compound, space group, method, high-frequency dielectric constant, frequency of the lowest Γ-point optical mode [cm-1], highest phonon frequency at Γ with the non-analytical term correction [cm-1]
pyrochlore Y2Hf2O7, "Fd-3m, cubic", r2SCAN meta-GGA, 4.20, 47, 811
Cr2Zr2TiO12, Pbcn, r2SCAN meta-GGA, 3.73, 37, 1051